Calculated properties

rearranged form of bare monoclinic HfO2(001), then modified (O replaced by 2 Cl: 2.8 per nm²), recoil ejection of HfCl from the surface, kick along the outward normal to the group HfCl as a whole, which has 3 Hf-O and 1 Hf-Cl bonds to the surface and whose Hf lies 2.27 Å below the highest atom, 1.06 nm² cell at 0 K | r²SCAN+rVV10 on r²SCAN geometries (remark: not checked against measurements) | unrelaxed removal energy of neutral HfCl (all atoms fixed) 18.76 eV
hydrogen-terminated silicon (100)-(2×1) with singly capped dimer atoms, modified by adding 1.7 × 10¹⁴ cm⁻² of HCl, recoil ejection of H from the surface, hydrogen at a depth of 0.56 Å from the slab's highest atom, attached through 1 H–Si bond, recoiling perpendicularly outward, 0 K, 1.18 nm² cell | r²SCAN+rVV10 on r²SCAN geometries (remark: the same calculation in r2SCAN missed its lab check on differences between elements' cohesive energies) | unrelaxed binding energy of H (cost of removal as a neutral atom, all atoms fixed) 3.52 eV